Simulation summary

Crystal  Space group  Method  DOS at the Fermi level [per eV per atom]
Ga12Al6Sn  R-3m  r²SCAN  0.33
Y4ZnPSe2  P2/m  r²SCAN  0.57
BaLa2TiO5  Immm  r²SCAN+U  0.031
Y2MnGe2  C2/m  r²SCAN  0.15
Pd12PtAu3  P4/mmm  r²SCAN  1.10
Ta5Mo4Mn  P4/mmm  r²SCAN  0.52
VCoB2  Pnma  r²SCAN  0.59
Fe7SnN2  P4/mmm  r²SCAN  0.46
ScZr12Zn3  P4/mmm  r²SCAN  0.95
TiTa5Mn4  P4/mmm  r²SCAN  0.40
KLi6RhO6  R-3m  r²SCAN  0.20
Ni12Pd2Si7  P-6  r²SCAN  0.33
Ir2TaSi  Cmcm  r²SCAN  0.35
CaLa2Sn2  P4/mbm  r²SCAN  0.41
Mg2ZnGa  Amm2  r²SCAN  0.27
Ti2AuGa  P4/mmm  r²SCAN  0.56
CaAgAu2  Pmmn  r²SCAN  0.28
YSc2SnC  P4/mmm  r²SCAN  0.50
Cs2TlF6  Fm-3m  r²SCAN  0.84
HfSb  Cmcm  r²SCAN  0.57
ScGa5  Cmmm  r²SCAN  0.48
Ta6W5Rh  Immm  r²SCAN  0.45
Ba7BiSe5  Cmcm  r²SCAN+rVV10  0.13
MoMn4Ru  F-43m  r²SCAN  0.98
Al3Ge  Pm-3m  r²SCAN  0.36
MgCo2Sn2  Pmmn  r²SCAN  0.55
Sc3Co2Cu  P4/mmm  r²SCAN  0.55
NaMn3V4O12  C2/m  r²SCAN+U  0.10
Zr6NiSn2H10  P-62c  r²SCAN  0.41
LuPb3  Pm-3m  r²SCAN  0.62
BaPt2Zn3  C2/m  r²SCAN  0.35
Au3GaSn  P21/m  r²SCAN  0.34